According to DFT-r2SCAN, AgCuAs2O6 (space group C2/c) has a hole effective mass at 4 degrees from the crystallographic a direction of 7.6 m_e, a hole effective mass along the b axis of 12 m_e and a hole mass 4° off the ab-plane normal of 20 m_e.
At the r2SCAN+rVV10 level, C₇H₁₃Cl₃HgN₂ (space group Cc, no. 9) shows a hole band mass in a direction inclined at 2° to [001] of 3.0 m_e, a hole effective mass along the b axis of 13 m_e and a mh* (2° from a*) of 32 m_e.
According to DFT-r2SCAN, PbMnPa₂O₈ (space group Cmmm, no. 65) has a c-axis hole effective mass of 0.45 m_e and a hole effective mass along the b axis of 0.79 m_e.
According to r2SCAN+U+rVV10, NaAgMnCl₆ (space group C2, no. 5) has a hole effective mass along the b axis of 3.1 m_e.
According to DFT-r2SCAN, LiHgZn₂F₈ (space group Cmmm, no. 65) has a hole effective mass along the b axis of 1.4 m_e, a c-axis hole effective mass of 5.2 m_e and a hole mass along the a-axis of 16 m_e.
According to r2SCAN+rVV10, Rb5I3Br2 (space group C2/m) has a hole effective mass along the b axis of 1.8 m_e, a hole effective mass at 6 degrees from the crystallographic a direction of 2.6 m_e and a hole mass 6° off the ab-plane normal of 15 m_e.
At the DFT-r2SCAN level, Na2PdS2 (space group Cmc21) shows a hole mass along the a-axis of 1.3 m_e, a c-axis hole effective mass of 3.1 m_e and a hole effective mass along the b axis of 3.5 m_e.
At the r2SCAN+rVV10 level, PbSeCl (space group C2/m) shows a hole effective mass along a* of 0.39 m_e, a c-axis hole effective mass of 0.99 m_e and a hole effective mass along the b axis of 1.1 m_e.
At the DFT-r2SCAN level, LiSrP (space group P-6m2) shows a hole eff. mass (ab plane) of 0.56 m_e and a c-axis hole effective mass of 1.0 m_e.
According to r2SCAN+U, ZnNiSnO₄ (space group Imma, no. 74) has a hole mass along the a-axis of 0.80 m_e and a hole effective mass along the b axis of 11 m_e.
At the DFT-r2SCAN level, ThNbN₃ (space group Cmcm, no. 63) shows a c-axis hole effective mass of 0.44 m_e and a hole mass along the a-axis of 0.89 m_e.
At the r2SCAN+rVV10 level, Np₂OF₈ (space group Immm, no. 71) shows a hole mass along the a-axis of 4.9 m_e.